{"compound": "PbCdSSe", "space_group": "R3m, No. 160", "system": "(11-20)-oriented surface, 4.0 Å thick layer", "method": "r²SCAN", "nearest-neighbor distance averaged over all atoms [angstrom]": 2.594, "film thickness t from the outermost nuclear positions [angstrom]": 2.199, "minimum nearest-neighbour distance [angstrom]": 2.532}
{"compound": "manganese bismuth (MnBi)", "space_group": "P6_3/mmc, No. 194", "system": "(10-10)-oriented surface, 11.2 Å thick layer", "method": "GGA-PBE", "nearest-neighbor distance averaged over all atoms [angstrom]": 2.816, "film thickness t from the outermost nuclear positions [angstrom]": 9.917, "minimum nearest-neighbour distance [angstrom]": 2.754}